Task: estimate the r2SCAN result for YCuAuGe$_2$ (I$\bar{4}$m2, No. 119).
Answer: absorption cross section per particle volume (C$_{abs}$/V) for a small sphere immersed in water, 400 to 700 nm 15 μm²/μm³ and absorption cross section per particle volume (C$_{abs}$/V) for a small sphere immersed in water, 700 to 1350 nm 5.5 μm²/μm³

Q: What does r2SCAN+rVV10 give for AgInS$_2$ (Pmn2$_1$, No. 31)?
A: The absorption cross section per particle volume (C$_{abs}$/V) for a small sphere immersed in water, 400 to 700 nm is 8.0 μm²/μm³ and the absorption cross section per particle volume (C$_{abs}$/V) for a small sphere immersed in water, 700 to 1350 nm is 3.0 μm²/μm³.

Q: What does r2SCAN give for MgAg$_2$Ga$_4$ (Imm2, No. 44)?
A: The absorption cross section per particle volume (C$_{abs}$/V) for a small sphere immersed in water, 400 to 700 nm is 9.7 μm²/μm³ and the absorption cross section per particle volume (C$_{abs}$/V) for a small sphere immersed in water, 700 to 1350 nm is 1.9 μm²/μm³.

Q: What does r2SCAN give for 9R Li?
A: The absorption cross section per particle volume (C$_{abs}$/V) for a small sphere immersed in water, 400 to 700 nm is 90 μm²/μm³ and the absorption cross section per particle volume (C$_{abs}$/V) for a small sphere immersed in water, 700 to 1350 nm is 1.5 μm²/μm³.